1. CaPdBi2 in Cmcm: r²SCAN+rVV10 colour CIELAB (L*) 76, colour CIELAB (a*) 3, colour CIELAB (b*) 1, colour CIELAB (C*) 3
2. astrakhanite (Na2Mg(SO4)2·4H2O): r2SCAN mean electron mass 0.53 m_e
3. RaNpS3 in Pnma, No. 62: r²SCAN+rVV10 mean Bader charge (Ra) 1.57 e, mean Bader charge (Np) 2.03 e, mean Bader charge (S) -1.20 e
4. Sc6NbIn5 in Cmmm: r2SCAN (remark: metallic, and in good metals electrons carry most of the heat) bulk over shear modulus 2.16, longitudinal sound speed 4.65 km/s, transverse sound speed 2.49 km/s, mean sound speed 2.78 km/s, Debye temperature 296 K, minimum lattice thermal conductivity 0.68 W/(m K)
5. Sc4GeP2 in Cmcm, No. 63: r2SCAN volume 20.4 Å³/atom
6. CsI2Br (cesium diiodobromide) in Pnma, No. 62: r²SCAN+rVV10 shifted to the HSE06 gap refractive index at long wavelengths 2.19, electronic permittivity 4.78, refractive index at 589 nm 2.41, birefringence at long wavelengths 0.737, birefringence at 589 nm 1.059, Abbe number 5.3
7. CePaAsN2 in I4mm: r2SCAN electrons per atom (filled shells, Ce 5d) 1.7, band centre from the valence band top (filled shells, Ce 5d) -3.35 eV, electrons per atom (filled shells, Ce 4f) 1.0, band centre from the valence band top (filled shells, Ce 4f) -1.67 eV, electrons per atom (filled shells, Pa 6d) 2.0, band centre from the valence band top (filled shells, Pa 6d) -3.71 eV
8. Tl3Bi2TiTe6 in C2/m: r²SCAN+rVV10 net moment 0.08 μB/atom